At the DFT-r2SCAN level, HfNiGa (space group P63/mmc) (no spin) shows a shear modulus of 63 GPa and a Young's modulus of 166 GPa.
At the r²SCAN+rVV10 level, PdBaTeO5 (space group Imma, orthorhombic) shows a shear modulus of 47 GPa and a Young's modulus of 124 GPa.
At the r²SCAN+rVV10 level, TlCdAs (space group Pnma, orthorhombic) shows a shear modulus of 20.3 GPa and a Young's modulus of 53.6 GPa.
According to DFT-r2SCAN, Al4CoNbLi (space group P4/mmm, tetragonal) (spin-paired calculation) has a shear modulus of 84 GPa and a Young's modulus of 203 GPa.
At the DFT-r2SCAN level, Ru4K3P4 (space group I4/mmm, tetragonal) shows a shear modulus of 17 GPa and a Young's modulus of 42 GPa.
According to DFT-PBE, RuSc2Si2 (space group C2/m, monoclinic) has a shear modulus of 69 GPa and a Young's modulus of 174 GPa.
According to DFT-r2SCAN, Ni2LuSi2 (space group I4/mmm, tetragonal) has a shear modulus of 75 GPa and a Young's modulus of 193 GPa.
At the DFT-PBE level, α-ZrSi shows a shear modulus of 93.3 GPa and a Young's modulus of 230 GPa.